DFT results

Q: What does PBEsol give for the Co-Pt-Pd-Ni compound Co<sub>3</sub>PtPd<sub>8</sub>Ni<sub>4</sub> [R3m, #160] (remark: doubtful: the cell and its end members may not have kept one structure)?
A: The mixing enthalpy with respect to R3m CoPd<sub>2</sub>Ni and R3m PtPd<sub>2</sub>Ni is 1.968 meV atom⁻¹.